First-principles data

Q: What does r²SCAN give for Cu at the Σ17 (530)[001] symmetrical tilt grain boundary in body-centred cubic Mo (solute in its most stable interstitial site, area per solute 0.87 nm²) (remark: this method missed its lab check)?
A: The segregation energy relative to a substitutional site in bulk Mo (negative = favorable segregation) is -0.29 eV.